## orthorhombic gallium monoxide in Imm2, no. 44, -1% uniaxial deformation along [010]
r²SCAN results
lowest q = 0 optical phonon frequency ν_opt (minus sign if imaginary): 150.7 cm-1
mean electronic dielectric constant ε_∞: 4.097
long-wavelength index of refraction (isotropic average): 2.024

## cubic MgHfIrZn in F-43m, no. 216
r2SCAN-L results
atomic volume: 17 A^3/atom